Computed values

polar orthorhombic (Pca21) HfO2 with La on 6.25% of the cation sites and compensating vacancies on 1.56% of the O sites, with the dopants filling adjacent cation planes in turn, normal to the polar phase's b axis, stress-free, Hf30La2O63 cell by r2SCAN (remark: not checked against measurements) -> B_VRH 198 GPa, GH 104 GPa